Calculated properties

When the lanthanum–magnesium complex (La_Hf–Mg_Hf) in hafnia (space group Pca21) (charge 0, spin 1/2, about C1 symmetry, nucleus: Hf with 7 O at 2.03 to 2.26 Å, 2.11 Å from the atom with the most spin) is calculated with PBEsol on HSE06 geometries (remark: the electron may be partly the host's own; the isotropic part lacks core polarization), the A_iso(¹⁷⁷Hf) is -15.7 MHz and the ¹⁷⁷Hf dipolar HFC A_dip (A∥ = A_iso + 2A_dip) is -0.53 MHz.